Simulation summary

scalar-relativistic r2SCAN predicts that the isolated neutral Nb–Ta diatomic system (spin treatment: unrestricted, state: lowest found) has a net unpaired electron count at an internuclear distance of 0.8 Å of 0.00, a net unpaired electron count at an internuclear distance of 0.9 Å of 0.00, a net unpaired electron count at an internuclear distance of 1 Å of 0.00, a net unpaired electron count at an internuclear distance of 1.1 Å of 0.00, a net unpaired electron count at an internuclear distance of 1.2 Å of 0.00 and a net unpaired electron count at an internuclear distance of 1.3 Å of 0.00.

GGA-PBEsol predicts that polar orthorhombic (Pca21) ZrO2 with Ti on 25% of the cation sites (stress-free, one quasi-random Zr24Ti8O64 cell, single domain, axis 1 the long one and 3 along the polarization as counted from fluorite) (remark: not checked against measurements; uncertain, as one strain is very soft; functionals disagree widely) has a d33 piezoelectric coefficient of -4.4 pm/V.

ωB97M-V//PBE0-D3(BJ) gives the gas-phase reaction Rh(C5Me5)(chd) → Rh(C5Me5) + chd (chd: 1,3-cyclohexadiene) (remark: not checked against measurements; unsure, as CCSD(T) disagrees) a ΔH_diss(298 K) of the bond of 324.2 kJ mol⁻¹, a Gibbs free energy of reaction at 298 K and 1 bar of 264 kJ mol⁻¹, a Gibbs free energy of reaction at 500 K and 1 bar of 221 kJ mol⁻¹ and a Gibbs free energy of reaction at 700 K and 1 bar of 179 kJ mol⁻¹.

HSE predicts that substitutional Ir on the Si site (Ir_Si) in 4H-SiC (4H, hexagonal Si site, charge state +1) (remark: from a small supercell, whose images affect the defect strongly) has an on-site force constant of Ir along the softest direction of 24.2 eV/Å², an intermediate principal on-site spring constant k_mid of iridium of 24.2 eV/Å² and an Ir self-force constant along the stiffest principal axis of 24.8 eV/Å².

r2SCAN+rVV10 gives the reaction OctSH → C8H17S* + H* (by S-H scission; OctSH = 1-octanethiol) on clean copper (111) surface (1.48 nm² periodic slab model) a dTS(S–H) of the bond cleaved in the reaction of 1.71 Å, a lower bound on the magnitude of the imaginary vibrational frequency at the transition state of 1000 cm^-1 and a zero-point correction to the activation energy measured from the separated reactants of -0.19 eV.

rev-vdW-DF2//r2SCAN+rVV10 predicts that the reaction HfI4 → HfI3* + I* at a full inhibitor layer of butanal (bound by butanal → C4H7O* + ½ H2; 3.8 per nm²), less one molecule per cell, on clean ruthenium (0001) surface (1.57 nm² periodic slab model) (remark: not checked against measurements; the inhibitors move aside, over an unknown barrier) has a reaction energy from the separated reactants to the adsorbed products of -3.82 eV.

ωB97M-V//ωB97X-D3(BJ) predicts that gaseous MoS3 (name: molybdenum trisulfide) (remark: spin-contaminated) has a ΔE_relax (cation, neutral geometry → rearranged cation geometry) of -0.59 eV.

harmonic transition-state theory on r2SCAN+rVV10//rev-vdW-DF2 predicts that CCCC_ad → 2 C2_ad on Al/Sc-terminated Al3Sc(111) (remark: the same calculation in rev-vdW-DF2 missed its lab check on barriers) has a base-10 logarithm of the forward reaction rate constant in s⁻¹ at 200 °C of 6.0, a base-10 logarithm of the forward reaction rate constant in s⁻¹ at 300 °C of 7.2 and a base-10 logarithm of the forward reaction rate constant in s⁻¹ at 400 °C of 8.1.